Calculated properties

We ran HSE06 ΔSCF on r²SCAN geometries on the carbon-carbon pair (C_O–C_O) in monoclinic ZrO2 (P21/c) (charge +2, on the O site with 3 Zr at 2.05 to 2.16 Å, atom: Zr with 5 O at 2.04 to 2.14 Å and 2 C at 2.36 to 2.38 Å, 2.4 Å from the defect) (remark: such values missed their lab check, which had only other elements) and found that its core-level Zr 3d binding-energy shift (relative to the perfect crystal) is 0.40 eV.